First-principles data

Crystal  Space group  Case  Functional  Remark  mh* (harmonic average over directions) [m0]
ordered In0.5Al0.5Sb  Cm  +1.5% biaxial strain in the (010) plane  PBEsol  doubtful: the gap is so narrow that the bands may be inverted  0.057
magnesium hafnate  Cmce  -  LDA  -  1.436
HfTiO4  I-4m2  +2.4% biaxial strain in the (001) plane, other dimensions held  r2SCAN  -  2.485
MgGaAlO4  Imma  -2.4% uniaxial strain along [100], other dimensions held  PBE+D4  doubtful  1.599